Relaxed structures from a DFT study of N on O's site near the interface of SiO2 on Si(001)

They can include metastable forms and reference structures, such as a clean host or a free molecule. Learned potentials proposed many of the starting structures, and made any amorphous part.

A periodic cell (H6NO85Si166, net moment 1 μB), relaxed in HSE06:
258
Lattice="12.1738 0 0 0 12.1738 0 -0.3008 0.1299 29.8115" pbc="T T T"
O 0.968 8.323 0.043
O 5.971 6.088 0.139
Si 9.36 11.265 0.128
O 3.79 1.372 0.342
Si 2.465 8.939 0.422
O 10.395 10.096 0.526
Si 2.239 0.919 0.589
Si 5.31 1.927 0.647
Si 4.497 5.531 0.639
Si 7.464 6.629 0.682
Si 11.723 7.684 0.662
Si 7.107 10.605 0.654
Si 11.924 3.919 0.777
Si 9.583 3.293 0.873
O 9.874 0.313 1.036
Si 2.311 10.966 1.719
Si 3.522 7.321 1.849
Si 7.197 8.607 1.948
Si 6.087 0.081 2
Si 1.096 2.43 1.998
Si 8.416 4.96 2.029
Si 12.1 5.878 2.018
Si 10.897 9.432 1.954
Si 4.811 3.738 2.122
Si 9.642 1.415 2.22
Si 0.505 10.409 3.193
Si 4.15 11.551 3.181
Si 2.91 3.127 3.344
Si 1.764 6.641 3.283
Si 5.325 8.007 3.253
Si 6.656 4.28 3.418
Si 10.235 5.554 3.399
Si 9.028 9.092 3.354
Si 7.801 0.699 3.459
Si 11.555 1.781 3.474
Si 3.535 1.213 4.595
Si 1.12 8.547 4.568
Si 10.865 3.684 4.71
Si 2.357 4.918 4.746
Si 5.987 6.176 4.654
Si 4.745 9.793 4.654
Si 8.436 10.961 4.689
Si 12.112 12.108 4.742
Si 7.202 2.486 4.815
Si 9.641 7.339 4.776
Si 1.764 0.607 6.037
Si 5.326 1.834 6.037
Si 11.512 7.966 6.032
Si 2.922 9.152 5.994
Si 6.588 10.368 6.025
Si 9.061 3.076 6.099
Si 0.51 4.303 6.061
Si 4.199 5.524 6.051
Si 7.793 6.731 6.073
Si 10.252 11.554 6.065
Si 9.662 1.228 7.411
Si 1.131 2.454 7.382
Si 4.769 3.674 7.394
Si 8.421 4.903 7.429
Si 12.092 6.135 7.403
Si 3.561 7.349 7.391
Si 7.196 8.557 7.419
Si 10.87 9.75 7.43
Si 2.348 10.964 7.395
Si 5.979 12.194 7.391
Si 7.815 0.636 8.742
Si 2.947 3.076 8.746
Si 11.485 1.856 8.754
Si 6.592 4.27 8.767
Si 10.264 5.52 8.758
Si 1.745 6.722 8.755
Si 5.382 7.935 8.775
Si 9.035 9.139 8.779
Si 0.521 10.391 8.766
Si 4.163 11.573 8.755
Si -0.083 0.052 10.121
Si 3.554 1.245 10.096
Si 7.225 2.456 10.118
Si 10.889 3.691 10.112
Si 2.364 4.896 10.116
Si 5.979 6.09 10.137
Si 9.629 7.302 10.141
Si 1.116 8.546 10.096
Si 4.777 9.764 10.119
Si 8.428 10.994 10.103
Si 5.384 1.844 11.446
Si 2.941 9.135 11.442
Si 1.738 0.659 11.482
Si 9.054 3.1 11.467
Si 0.56 4.273 11.473
Si 4.161 5.492 11.519
Si 7.807 6.673 11.51
Si 11.472 7.923 11.457
Si 6.603 10.394 11.46
Si 10.251 11.624 11.456
Si 9.673 1.296 12.819
Si 4.799 3.635 12.847
Si -0.041 6.099 12.805
Si 3.525 7.345 12.848
Si 7.18 8.546 12.781
Si 10.826 9.765 12.763
Si 2.325 10.959 12.763
Si 5.991 12.222 12.823
Si 1.181 2.481 12.891
Si 8.436 4.858 12.918
Si 8.982 9.197 14.108
Si 0.494 10.321 14.083
Si 4.135 11.552 14.12
Si 7.821 0.748 14.155
Si 11.49 1.898 14.206
Si 10.35 5.506 14.178
Si 1.73 6.693 14.241
Si 5.367 7.976 14.155
Si 3.045 3.009 14.284
Si 6.569 4.22 14.277
Si 9.714 7.4 15.417
Si 8.367 11.065 15.423
Si -0.104 12.148 15.411
Si 5.971 6.162 15.48
Si 1.049 8.541 15.548
Si 4.769 9.783 15.532
Si 3.589 1.095 15.619
Si 10.921 3.709 15.627
Si 2.5 4.892 15.593
Si 7.139 2.386 15.744
Si 7.939 6.593 16.637
Si 10.277 11.428 16.712
Si 1.776 0.095 16.795
Si 2.832 9.348 16.805
Si 6.436 10.925 16.757
Si 8.883 3.554 16.871
Si 0.683 4.315 16.919
Si 11.247 8.453 16.868
Si 5.53 1.037 16.997
Si 4.303 5.569 17.005
O 8.287 5.064 17.103
O 10.732 9.947 17.233
O 2.324 10.814 17.304
O 0.399 5.765 17.598
H 4.79 4.34 17.698
H 10.033 0.133 17.885
O 7.848 7.628 17.893
O 3.08 8.413 18.139
O 6.88 10.155 18.147
O 1.272 0.757 18.191
O 1.061 3.334 18.166
O 9.22 3.104 18.407
O 11.34 7.831 18.372
Si 4.153 7.296 18.643
Si 11.704 6.337 18.83
Si 7.032 8.679 18.797
O 5.545 8.07 18.942
Si 1.593 2.084 19.035
O 10.367 5.46 18.971
Si 4.608 1.325 19.215
O 3.203 2.177 19.233
Si 9.666 4.142 19.579
O 4.315 12.011 19.826
O 3.73 6.719 20.123
O 5.636 2.104 20.194
O 0.404 6.328 20.165
O 7.835 8.834 20.184
O 0.788 1.975 20.433
O 8.402 4.631 20.423
O 10.762 3.401 20.462
H 2.135 10.999 20.64
O 6.082 5.737 20.785
H 2.442 7.924 21.048
O 10.594 0.87 21.128
O 8.011 1.483 21.11
O 8.699 11.162 21.113
Si 3.47 11.388 21.09
Si 11.539 2.194 21.166
Si 4.715 6.356 21.383
Si 6.555 2.031 21.523
Si 7.275 4.929 21.514
Si 8.126 9.706 21.515
Si 0.554 6.969 21.636
Si 9.119 0.441 21.656
O 1.739 8.057 21.689
O 4.228 10.105 21.713
O 11.356 7.704 22.03
O 6.717 3.53 22.103
O 3.366 0.351 22.237
O 5.054 7.695 22.205
O 4.019 5.23 22.301
O 6.737 9.795 22.32
O 9.222 9.056 22.48
O 0.798 5.716 22.626
Si 5.25 9.247 22.608
O 5.87 1.092 22.658
O 11.781 2.665 22.691
O 7.791 5.842 22.744
Si 4.348 1.145 23.237
O 3.9 2.688 23.183
O 9.975 4.578 23.185
Si 10.412 8.264 23.197
O 9.068 0.507 23.271
Si 3.885 4.239 23.574
Si 11.009 3.519 23.828
Si 8.972 5.668 23.835
O 9.762 7.052 24.05
Si 1.087 5.325 24.155
O 11.287 9.167 24.22
O 5.012 9.408 24.208
O 2.464 4.522 24.267
O 11.357 0.264 24.451
Si 9.894 0.93 24.586
O 4.262 0.47 24.713
O 10.114 2.522 24.724
O -0.079 4.337 24.7
O 5.05 4.522 24.664
O 1.158 6.675 25.021
O 1.728 11.991 24.993
O 8.414 5.17 25.25
O 4.826 7.046 25.17
Si 5.451 8.5 25.48
O 7.072 8.502 25.647
Si 0.247 12.158 25.618
Si 11.189 9.377 25.832
Si 3.111 12.28 25.794
O 9.153 0.414 25.898
Si 4.966 5.6 25.869
O 9.603 9.4 26.113
O -0.241 10.752 26.292
Si 1.138 7.374 26.472
O 2.276 8.522 26.517
O 0.337 1.302 26.596
O 11.887 8.137 26.624
Si 8.089 9.285 26.643
Si 7.791 5.084 26.73
O 2.925 1.385 26.775
O 3.695 5.22 26.77
O 6.3 5.707 26.752
O 7.494 10.779 26.814
O 3.33 11.004 26.756
O 4.825 8.975 26.901
O 7.589 3.56 27.15
Si 8.329 12.117 27.185
Si 3.332 9.478 27.274
Si 1.57 1.921 27.487
O 1.757 3.543 27.635
O 1.406 6.199 27.573
O 7.358 1.079 27.731
O 8.743 5.932 27.741
Si 2.493 4.996 27.809
O 8.177 8.517 28.063
Si 7.339 2.563 28.41
O 9.345 11.712 28.381
Si 8.739 7.178 28.795
O 1.278 1.224 28.923
O 3.013 9.38 28.863
H -0.123 4.28 29.189
H 6.004 10.517 29.235
N 5.95 2.675 29.299
O 8.708 2.833 29.278
O 3.162 5.171 29.279
O 10.261 7.431 29.357

A periodic cell (H12NO171Si332, charge +1), relaxed in HSE06:
516
Lattice="12.1738 12.1738 0 -12.1738 12.1738 0 -0.3008 0.1299 29.8115" pbc="T T T"
O 0.98 8.342 0.007
O 1.006 20.514 0.024
Si 9.385 11.269 0.126
N -6.24 14.858 0.128
O 5.998 18.244 0.125
Si -2.855 11.338 0.166
O 3.84 13.557 0.253
Si 2.468 8.986 0.381
Si 2.497 21.121 0.426
Si 4.62 5.755 0.469
O -1.782 10.165 0.455
O -1.75 22.266 0.494
Si -0.446 7.707 0.614
Si -9.758 13.016 0.603
Si 2.289 13.109 0.573
Si 4.507 17.73 0.642
Si -0.405 19.855 0.629
Si -0.244 3.893 0.732
Si -4.691 6.615 0.684
Si -5.072 10.543 0.69
Si 7.142 10.609 0.651
Si 5.313 14.108 0.724
Si -4.621 18.956 0.667
Si -0.253 16.069 0.762
Si -2.588 3.278 0.927
Si -7.373 13.681 0.871
O 9.918 12.482 1.035
Si -2.611 15.51 0.99
O -2.304 12.517 1.103
Si -6.631 16.046 1.43
Si 2.343 10.991 1.694
Si 3.565 7.382 1.794
Si -9.835 10.925 1.757
Si 3.557 19.512 1.838
Si 1.104 2.34 1.907
Si -1.268 9.476 1.88
Si 6.132 12.273 1.949
Si -1.253 21.595 1.925
Si -3.732 4.968 2.048
Si -0.049 5.877 1.954
Si -4.948 8.565 1.971
Si 7.246 8.669 1.985
Si 1.13 14.604 1.983
O -7.882 14.989 2.015
Si -3.639 17.293 2.049
Si -0.005 18.048 1.978
Si -6.144 12.105 2.07
Si 4.835 15.921 2.084
Si 9.68 13.559 2.241
Si -2.52 13.609 2.298
Si 1.816 6.622 3.201
Si 5.352 8.037 3.233
Si 0.529 10.41 3.15
Si 4.194 11.563 3.156
Si -9.228 15.085 3.233
Si 0.512 22.56 3.197
Si -6.82 7.974 3.27
Si -3.1 9.093 3.328
Si -8.034 11.419 3.282
Si 2.938 15.316 3.335
Si -5.372 16.478 3.344
Si 1.811 18.81 3.271
Si -1.886 5.551 3.381
Si 6.669 16.448 3.418
Si -1.82 17.785 3.417
Si -3.091 21.288 3.371
Si -0.574 1.746 3.466
Si -4.392 12.856 3.461
Si 7.825 12.858 3.457
Si -0.571 13.957 3.488
Si 1.161 8.528 4.515
Si 2.501 4.85 4.575
Si 6.013 6.169 4.576
Si 4.773 9.812 4.638
Si -8.612 13.296 4.632
Si 3.567 13.393 4.571
Si 1.144 20.698 4.566
Si -1.252 3.669 4.676
Si -6.152 6.153 4.662
Si -7.405 9.7 4.727
Si -3.723 10.946 4.676
Si 8.468 10.97 4.699
Si -0.027 12.091 4.731
Si -1.271 15.867 4.705
Si 2.389 17.088 4.741
Si -0.038 24.257 4.748
Si -2.484 7.339 4.754
Si -4.959 14.664 4.78
Si 7.234 14.654 4.798
Si -2.481 19.536 4.79
Si 0.622 4.263 5.961
Si 4.247 5.503 5.992
Si -0.609 7.956 6.003
Si 2.948 9.15 5.962
Si -5.551 10.346 6.04
Si 6.615 10.362 6.021
Si -1.897 11.545 6.045
Si 1.801 12.774 6.021
Si -6.822 14.009 6.03
Si 5.357 14.001 6.026
Si -4.357 18.887 6.029
Si 2.926 21.278 6.029
Si -3.07 3.071 6.074
Si -4.338 6.73 6.057
Si 10.276 11.556 6.079
Si -10.401 12.748 6.063
Si -3.092 15.247 6.073
Si 0.543 16.482 6.063
Si 4.226 17.687 6.057
Si -0.623 20.146 6.056
Si -0.004 6.099 7.332
Si 3.59 7.331 7.34
Si 1.165 2.449 7.365
Si -3.712 4.897 7.406
Si -4.939 8.539 7.425
Si 7.219 8.536 7.392
Si -1.27 9.739 7.407
Si -9.801 10.934 7.411
Si 2.375 10.956 7.378
Si -6.163 12.188 7.382
Si 6.003 12.189 7.383
Si -2.488 13.396 7.389
Si 9.687 13.408 7.408
Si 1.161 14.62 7.369
Si -7.384 15.847 7.378
Si 4.798 15.835 7.39
Si -3.734 17.071 7.406
Si -0.056 18.301 7.411
Si 3.579 19.489 7.417
Si -1.275 21.928 7.442
Si -0.662 1.862 8.743
Si -1.849 5.505 8.711
Si 1.783 6.711 8.723
Si 5.402 7.919 8.746
Si 0.546 10.389 8.75
Si 4.186 11.566 8.745
Si -4.329 12.807 8.732
Si 7.836 12.81 8.735
Si -0.666 14.027 8.737
Si -9.202 15.248 8.738
Si 2.973 15.24 8.742
Si -1.895 17.688 8.749
Si -6.764 7.925 8.777
Si -3.099 9.131 8.771
Si -7.981 11.568 8.751
Si -5.559 16.439 8.752
Si 6.627 16.439 8.752
Si 1.762 18.877 8.776
Si -3.123 21.302 8.768
Si 0.542 22.559 8.784
Si -1.26 3.692 10.102
Si 2.386 4.894 10.105
Si -2.498 7.284 10.111
Si 1.141 8.536 10.069
Si -7.371 9.758 10.116
Si 4.797 9.75 10.098
Si -3.718 10.988 10.092
Si 8.444 10.988 10.091
Si -12.236 12.231 10.117
Si -0.064 12.223 10.109
Si -8.599 13.415 10.089
Si 3.572 13.41 10.092
Si -4.928 14.626 10.108
Si 7.245 14.629 10.113
Si -1.268 15.858 10.102
Si 2.382 17.05 10.123
Si -6.176 18.258 10.124
Si 6.006 18.252 10.131
Si -2.529 19.468 10.135
Si 1.132 20.707 10.106
Si -0.674 7.92 11.443
Si 2.958 9.13 11.424
Si 6.616 10.39 11.448
Si -1.902 11.626 11.45
Si 10.266 11.624 11.446
Si -6.771 14.018 11.439
Si 5.4 14.018 11.443
Si 2.961 21.304 11.44
Si -3.099 3.102 11.458
Si 0.58 4.275 11.466
Si 4.181 5.49 11.512
Si -4.33 6.665 11.487
Si -5.546 10.394 11.453
Si -10.418 12.835 11.479
Si 1.751 12.832 11.479
Si -3.102 15.272 11.46
Si 0.572 16.437 11.474
Si 4.183 17.658 11.517
Si -4.352 18.844 11.504
Si -0.691 20.088 11.462
Si -0.025 6.1 12.801
Si 3.538 7.344 12.839
Si -4.969 8.538 12.762
Si 7.193 8.545 12.773
Si -1.328 9.762 12.751
Si -9.837 10.955 12.755
Si 2.339 10.953 12.751
Si -6.165 12.223 12.817
Si 6.002 12.219 12.817
Si -2.485 13.469 12.817
Si 9.686 13.469 12.812
Si -7.361 15.808 12.843
Si -0.029 18.262 12.81
Si 3.54 19.509 12.846
Si -1.336 21.938 12.757
Si 1.193 2.484 12.885
Si -3.72 4.858 12.911
Si 1.187 14.651 12.896
Si 4.81 15.806 12.851
Si -3.722 17.029 12.913
Si -6.787 7.973 14.14
Si 5.377 7.982 14.149
Si -3.176 9.198 14.094
Si 8.992 9.201 14.103
Si 0.509 10.323 14.077
Si -8.029 11.553 14.107
Si 4.141 11.554 14.115
Si 0.506 22.491 14.078
Si -0.674 1.903 14.202
Si -1.814 5.51 14.175
Si 1.744 6.696 14.236
Si -4.339 12.928 14.154
Si 7.832 12.922 14.15
Si -0.678 14.077 14.216
Si -1.815 17.673 14.185
Si 1.743 18.859 14.246
Si -9.121 15.191 14.279
Si 3.05 15.186 14.29
Si -5.59 16.393 14.273
Si 6.583 16.4 14.273
Si -2.458 7.405 15.413
Si -3.8 11.063 15.413
Si 8.372 11.067 15.425
Si -0.095 12.15 15.41
Si -2.452 19.576 15.41
Si -0.097 24.321 15.4
Si -6.194 6.168 15.481
Si 1.058 8.544 15.543
Si -7.395 9.781 15.512
Si 4.776 9.788 15.529
Si -6.194 18.338 15.469
Si 1.057 20.711 15.548
Si -1.249 3.715 15.628
Si 2.503 4.897 15.595
Si -8.584 13.27 15.602
Si 3.585 13.268 15.617
Si 2.502 17.062 15.614
Si -5.021 14.566 15.75
Si 7.147 14.566 15.736
Si -1.255 15.882 15.653
Si -4.231 6.605 16.645
Si -4.23 18.774 16.627
Si -5.735 10.924 16.74
Si -1.892 11.432 16.702
Si 10.288 11.428 16.706
Si -9.33 9.351 16.794
Si 2.837 9.356 16.802
Si 6.439 10.934 16.76
Si -10.395 12.27 16.785
Si 1.771 12.275 16.812
Si -3.291 3.562 16.873
Si 0.683 4.324 16.925
Si -0.924 8.458 16.858
Si -3.293 15.738 16.913
Si 0.679 16.489 16.948
Si -0.923 20.623 16.869
Si 4.313 5.574 16.996
Si -6.644 13.209 16.97
Si 5.528 13.225 16.986
Si 4.313 17.755 17.012
O -3.881 5.074 17.102
O -3.882 17.253 17.113
O -1.433 9.953 17.226
O -1.428 22.121 17.228
O -9.836 10.819 17.288
O 2.322 10.818 17.308
O 0.403 5.762 17.631
O 0.402 17.937 17.633
H -7.373 16.522 17.693
H 4.809 16.529 17.706
O -4.326 7.635 17.907
H -2.141 12.314 17.872
H 10.048 12.309 17.879
O -4.325 19.821 17.871
O 3.087 8.421 18.135
O -5.304 10.159 18.136
O 3.096 20.605 18.137
O 1.053 3.325 18.158
O 6.879 10.166 18.155
O -10.908 12.922 18.185
O 1.26 12.929 18.213
O 1.023 15.503 18.201
O -2.969 3.114 18.414
O -0.848 7.835 18.362
O -0.849 20 18.374
O -2.993 15.307 18.466
Si 4.159 7.301 18.632
Si 4.156 19.482 18.654
Si -0.49 6.348 18.84
Si -5.142 8.695 18.807
Si 7.036 8.685 18.792
O 5.551 8.072 18.945
Si -0.481 18.514 18.853
Si 1.58 2.077 19.029
O -1.826 5.468 18.978
O -6.623 8.074 18.977
O -1.808 17.625 19.009
Si 1.561 14.255 19.07
Si -7.575 13.496 19.177
Si 4.585 13.517 19.194
O -8.983 14.342 19.226
O 3.175 14.361 19.252
Si -2.53 4.153 19.586
Si -2.523 16.328 19.643
O -7.857 12.008 19.798
O 4.291 12.014 19.768
O 3.73 6.713 20.105
O -6.533 14.285 20.133
O 3.707 18.902 20.123
O 0.35 6.371 20.194
O 7.851 8.82 20.176
O -4.332 8.889 20.188
O 5.618 14.275 20.185
O 0.376 18.526 20.2
O 0.764 1.977 20.423
O -3.795 4.643 20.434
O -1.438 3.408 20.476
O 0.751 14.144 20.472
O -1.442 15.566 20.532
O -3.752 16.853 20.524
H -10.066 11.021 20.577
H 2.082 11.024 20.55
O 6.05 17.904 20.827
O -6.073 17.957 20.84
Si -8.738 11.408 21.046
Si 3.411 11.412 21.015
H 2.392 7.958 21.063
O 10.573 13.046 21.131
O 7.966 13.575 21.117
O -4.169 13.666 21.095
H 2.26 20.262 21.142
Si -0.657 2.196 21.163
O 8.773 11.098 21.175
Si -0.654 14.372 21.246
O -3.473 11.18 21.261
O -1.598 13.048 21.274
Si 4.699 6.378 21.381
Si 4.676 18.544 21.391
Si -4.924 4.914 21.532
Si 8.104 9.671 21.527
Si -5.638 14.204 21.473
Si 6.526 14.174 21.518
Si -4.079 9.715 21.556
Si -4.921 17.107 21.583
Si 0.514 6.986 21.671
O 1.708 8.065 21.728
O -8.014 10.125 21.713
O 4.149 10.134 21.668
Si 9.115 12.585 21.674
Si 0.456 19.117 21.695
Si -3.096 12.657 21.763
O 1.558 20.289 21.796
O -0.842 7.718 22.125
O 3.29 12.575 22.139
O -5.509 15.689 22.086
O 6.718 15.669 22.102
O -0.984 19.697 22.118
O -7.171 7.716 22.21
O 4.996 7.734 22.194
O 6.672 9.843 22.236
O -8.86 12.573 22.169
O 3.997 5.237 22.28
O -5.495 9.811 22.309
O 3.963 17.433 22.316
O -3.03 9.003 22.53
O 0.769 5.707 22.627
Si -6.981 9.27 22.599
Si 5.192 9.296 22.553
O -6.338 13.247 22.582
O 5.801 13.252 22.646
O -3.085 21.113 22.558
O -0.418 2.654 22.695
O 0.792 17.862 22.656
O -4.411 5.812 22.777
O -0.414 14.847 22.777
O -4.472 17.933 22.902
O -2.196 4.597 23.2
Si -7.848 13.319 23.175
Si 4.262 13.332 23.175
O -8.272 14.87 23.21
O 3.864 14.888 23.158
Si -1.822 8.261 23.268
O 9.064 12.69 23.29
O -2.249 16.738 23.302
Si -1.892 20.327 23.28
O -3.258 12.833 23.372
Si 3.874 4.258 23.56
Si 3.852 16.43 23.577
Si -1.175 3.52 23.83
Si -3.228 5.649 23.866
Si -1.18 15.7 23.92
Si -3.298 17.753 24.001
O -2.465 7.043 24.125
Si 1.064 5.324 24.155
O -7.213 9.448 24.2
O 4.977 9.501 24.152
Si 1.076 17.505 24.194
O -2.552 19.172 24.224
O -0.951 21.267 24.217
O 2.458 4.548 24.263
O -0.995 9.202 24.299
O 2.447 16.694 24.31
O 11.328 12.477 24.524
O -7.903 12.577 24.622
O 4.1 12.634 24.632
Si 9.86 13.133 24.612
O -7.131 16.762 24.638
O -2.088 2.549 24.739
O -0.075 4.309 24.71
O 5.026 16.725 24.66
O -1.174 12.347 24.761
Si -2.534 13.209 24.763
O -0.09 16.534 24.77
O -2.064 14.744 24.867
O 1.079 6.677 25.02
O -10.461 12.019 24.954
O 1.512 12.101 24.954
O 1.155 18.868 25.042
O 4.772 7.141 25.093
O 4.839 19.265 25.164
O -3.786 5.101 25.27
Si 5.403 8.591 25.422
O -3.841 17.147 25.406
Si -6.747 8.562 25.476
O 7.024 8.576 25.607
Si -11.918 12.165 25.641
O -5.13 8.641 25.672
Si 0.09 12.182 25.733
Si -9.054 12.288 25.715
Si 2.939 12.316 25.709
Si 4.924 5.706 25.799
Si -1.009 21.552 25.817
Si -1.054 9.418 25.91
O 9.072 12.653 25.914
Si 4.942 17.814 25.854
O -3.509 12.947 26.022
O -2.595 21.665 26.084
O -2.633 9.578 26.22
O -0.219 22.908 26.268
O -0.219 10.728 26.416
Si 1.049 7.376 26.47
O 2.197 8.51 26.512
Si 1.108 19.573 26.489
O 2.226 20.742 26.54
Si 8.068 9.31 26.608
O -9.165 13.637 26.62
O -0.332 20.313 26.631
O 0.406 1.274 26.67
Si -4.42 5.102 26.745
O 3.65 5.314 26.693
O -0.382 8.126 26.65
Si -4.156 9.413 26.72
O 3.146 11.025 26.652
O -8.88 11.055 26.744
O 0.23 13.518 26.677
O 2.831 13.594 26.706
O 6.274 17.91 26.746
O -5.93 18.038 26.702
O 4.749 9.068 26.827
O 3.673 17.444 26.764
O -7.391 9.02 26.892
O 7.461 10.791 26.853
Si -4.539 17.244 26.868
O -4.819 10.882 26.962
Si 3.242 9.52 27.21
Si 8.293 12.129 27.203
O 7.496 15.768 27.24
Si -8.877 9.526 27.27
Si -4.157 12.314 27.35
Si -10.477 14.11 27.443
Si 1.521 14.134 27.491
O -5.058 15.855 27.535
O 1.835 3.556 27.648
O 1.335 6.192 27.564
O 1.739 15.752 27.645
O 1.39 18.408 27.599
O -3.458 5.965 27.728
Si 2.491 5.057 27.767
O 7.287 13.242 27.774
Si 2.481 17.205 27.815
O -3.499 18.041 27.831
O -3.957 20.656 27.985
O -4.05 8.56 28.092
O -5.222 13.326 28.086
O 9.341 11.762 28.379
O -3.009 11.965 28.44
Si 7.306 14.713 28.434
Si -3.452 7.212 28.787
O 2.988 9.441 28.811
Si -5.184 14.816 28.779
Si -3.374 19.37 28.781
O -9.151 9.445 28.867
O -10.522 13.35 28.87
O 1.293 13.418 28.927
H -0.151 4.219 29.127
O 3.23 5.299 29.198
H 6.049 10.476 29.235
H -0.171 16.419 29.158
O -1.917 7.462 29.313
H -6.177 10.476 29.27
O 5.916 14.797 29.275
O 3.177 17.357 29.274
O -1.834 19.601 29.286
O 8.581 14.966 29.386
O -3.774 15.034 29.533
O 5.774 6.509 29.769
